First-principles data

When orthorhombic TiNbAl2 (space group Pmn21, #31) is calculated with HSE12s, the longitudinal sound speed in the polycrystalline material is 7.191 km/s, the polycrystalline shear wave velocity is 4.138 km/s and the Debye temperature (elastic) is 540.8 K.
We ran DFT (LDA) on Cs3KAuCl3 (space group P4/mmm) and found that its longitudinal sound speed in the polycrystalline material is 2.616 km/s, its polycrystalline shear wave velocity is 1.344 km/s and its Debye temperature (elastic) is 134.5 K.
When cubic Cu6Si2N (space group Fm-3m, #225) is calculated with PET-OMAD-S (machine-learned potential), the longitudinal sound speed in the polycrystalline material is 5.254 km/s, the polycrystalline shear wave velocity is 2.255 km/s and the Debye temperature (elastic) is 335.4 K.
We ran DFT-r2SCAN on cubic ScAlRu2 (space group Fm-3m, #225) and found that its longitudinal sound speed in the polycrystalline material is 6.067 km/s, its polycrystalline shear wave velocity is 3.156 km/s and its Debye temperature (elastic) is 428.3 K.
We ran DFT-r2SCAN on cubic Mg4CuAg3Sb4 (space group P-43m, #215) and found that its longitudinal sound speed in the polycrystalline material is 4.116 km/s, its polycrystalline shear wave velocity is 2.089 km/s and its Debye temperature (elastic) is 248.2 K.
We ran DFT-PBEsol on orthorhombic BaCdSn (space group Imm2, #44) and found that its longitudinal sound speed in the polycrystalline material is 3.230 km/s, its polycrystalline shear wave velocity is 1.909 km/s and its Debye temperature (elastic) is 201.4 K.
We ran MACE-MPA-0 (machine-learned potential) on NbVRe2 (space group Fm-3m) and found that its longitudinal sound speed in the polycrystalline material is 5.935 km/s, its polycrystalline shear wave velocity is 3.041 km/s and its Debye temperature (elastic) is 408.6 K.
We ran DFT-PBEsol on triclinic Bi2In2S3O3 (space group P1, #1) and found that its longitudinal sound speed in the polycrystalline material is 3.777 km/s, its polycrystalline shear wave velocity is 1.793 km/s and its Debye temperature (elastic) is 220.5 K.
When MgZrFe4 (space group F-43m) is calculated with PET-OMat-S (machine-learned potential), the longitudinal sound speed in the polycrystalline material is 5.461 km/s, the polycrystalline shear wave velocity is 3.346 km/s and the Debye temperature (elastic) is 460.4 K.
We ran DFT-PBEsol on orthorhombic Hf2SiGe (space group Pmn21, #31) and found that its longitudinal sound speed in the polycrystalline material is 4.928 km/s, its polycrystalline shear wave velocity is 2.826 km/s and its Debye temperature (elastic) is 361.9 K.
We ran HISS on monoclinic Zn3In3AsP2Te3 (space group Cm, #8) and found that its longitudinal sound speed in the polycrystalline material is 4.368 km/s, its polycrystalline shear wave velocity is 2.407 km/s and its Debye temperature (elastic) is 265.5 K.
We ran MACE-MPA-0 (machine-learned potential) on cubic Y3GaO (space group Pm-3m, #221) and found that its longitudinal sound speed in the polycrystalline material is 4.996 km/s, its polycrystalline shear wave velocity is 2.819 km/s and its Debye temperature (elastic) is 338.7 K.
We ran DFT-PBEsol on tetragonal NaBeAs (space group P4/nmm, #129) and found that its longitudinal sound speed in the polycrystalline material is 5.136 km/s, its polycrystalline shear wave velocity is 3.058 km/s and its Debye temperature (elastic) is 391.4 K.
We ran DFT-r2SCAN on triclinic Mg2Zn3CdSe6 (space group P1, #1) and found that its longitudinal sound speed in the polycrystalline material is 4.300 km/s, its polycrystalline shear wave velocity is 2.157 km/s and its Debye temperature (elastic) is 246.7 K.
We ran PET-OMat-S (machine-learned potential) on Co3Rh (space group Pm-3m) and found that its longitudinal sound speed in the polycrystalline material is 4.897 km/s, its polycrystalline shear wave velocity is 2.974 km/s and its Debye temperature (elastic) is 428.9 K.
When triclinic Ag2InGaBr4I4 (space group P1, #1) is calculated with DFT-PBEsol, the longitudinal sound speed in the polycrystalline material is 1.550 km/s, the polycrystalline shear wave velocity is 0.880 km/s and the Debye temperature (elastic) is 87.61 K.
We ran DFT-PBEsol on CaMgGa2 (space group Fm-3m) and found that its longitudinal sound speed in the polycrystalline material is 4.431 km/s, its polycrystalline shear wave velocity is 2.498 km/s and its Debye temperature (elastic) is 301.4 K.
We ran DFT-r2SCAN on monoclinic GaAlB2N4 (space group Pm, #6) and found that its longitudinal sound speed in the polycrystalline material is 10.79 km/s, its polycrystalline shear wave velocity is 6.424 km/s and its Debye temperature (elastic) is 1049 K.
We ran DFT-PBEsol on triclinic CsYIn2I5Br (space group P1, #1) and found that its longitudinal sound speed in the polycrystalline material is 1.720 km/s, its polycrystalline shear wave velocity is 0.624 km/s and its Debye temperature (elastic) is 59.07 K.
We ran DFT-PBEsol on orthorhombic TaVSn (space group Imma, #74) and found that its longitudinal sound speed in the polycrystalline material is 4.882 km/s, its polycrystalline shear wave velocity is 2.533 km/s and its Debye temperature (elastic) is 327.8 K.
We ran DFT-r2SCAN on orthorhombic Co5As (space group Cmmm, #65) (remark: doubtful: it relaxed to a cell whose proportions differ from the given one's by over 8%) and found that its longitudinal sound speed in the polycrystalline material is 4.761 km/s, its polycrystalline shear wave velocity is 2.480 km/s and its Debye temperature (elastic) is 366.5 K.
When orthorhombic Al2BiSbO8 (space group Immm, #71) is calculated with DFT-PBEsol, the longitudinal sound speed in the polycrystalline material is 7.143 km/s, the polycrystalline shear wave velocity is 3.994 km/s and the Debye temperature (elastic) is 599.9 K.
When cubic Mg6ZnGa (space group Pm-3, #200) is calculated with PET-OMAD-S (machine-learned potential), the longitudinal sound speed in the polycrystalline material is 5.050 km/s, the polycrystalline shear wave velocity is 2.964 km/s and the Debye temperature (elastic) is 360.3 K.
When monoclinic Sr2CuIn3 (space group Cm, #8) is calculated with DFT-PBEsol, the longitudinal sound speed in the polycrystalline material is 3.509 km/s, the polycrystalline shear wave velocity is 1.950 km/s and the Debye temperature (elastic) is 216.9 K.
When Ni6Zn2N (space group Fm-3m) is calculated with PET-OMat-S (machine-learned potential), the longitudinal sound speed in the polycrystalline material is 5.661 km/s, the polycrystalline shear wave velocity is 2.917 km/s and the Debye temperature (elastic) is 439.9 K.
When tetragonal Ba2Y2Li3Ag (space group I4mm, #107) is calculated with DFT-HSE06, the longitudinal sound speed in the polycrystalline material is 3.019 km/s, the polycrystalline shear wave velocity is 1.686 km/s and the Debye temperature (elastic) is 176.5 K.
We ran SevenNet-l3i5 (machine-learned potential) on cubic AgCuSi (space group F-43m, #216) and found that its longitudinal sound speed in the polycrystalline material is 4.561 km/s, its polycrystalline shear wave velocity is 2.001 km/s and its Debye temperature (elastic) is 263.3 K.
When cubic GdMnCo4 (space group F-43m, #216) is calculated with SevenNet-0 (machine-learned potential) (remark: not the ground state), the longitudinal sound speed in the polycrystalline material is 4.166 km/s, the polycrystalline shear wave velocity is 1.830 km/s and the Debye temperature (elastic) is 257.4 K.
When cubic ScNi4Ga (space group F-43m, #216) is calculated with SevenNet-0 (machine-learned potential), the longitudinal sound speed in the polycrystalline material is 5.445 km/s, the polycrystalline shear wave velocity is 2.441 km/s and the Debye temperature (elastic) is 349.2 K.
We ran DFT-PBEsol on monoclinic Sr2Ni2Ru2Si3Ge (space group C2, #5) and found that its longitudinal sound speed in the polycrystalline material is 5.367 km/s, its polycrystalline shear wave velocity is 3.237 km/s and its Debye temperature (elastic) is 413.4 K.
When triclinic BiSb5WO12 (space group P1, #1) is calculated with DFT-PBEsol, the longitudinal sound speed in the polycrystalline material is 3.122 km/s, the polycrystalline shear wave velocity is 1.751 km/s and the Debye temperature (elastic) is 234.1 K.
When cubic K2SnWO6 (space group Fm-3m, #225) is calculated with PET-MAD-S 1.6 (machine-learned potential), the longitudinal sound speed in the polycrystalline material is 7.159 km/s, the polycrystalline shear wave velocity is 4.214 km/s and the Debye temperature (elastic) is 596.5 K.